DFT results

rVV10 gives GeBi2Sb2Se7 [P3m1] a volume of 28 Å³ per atom.
PBE gives NbFeP [Pnma] a volume of 13 Å³ per atom.
PBEsol predicts that CaPbZrTiO6 [No. 99] has a volume of 13 Å³ per atom.
PET-OMat-S (machine-learned potential) gives ordered AlP0.5As0.5 [No. 31] a volume of 22 Å³ per atom.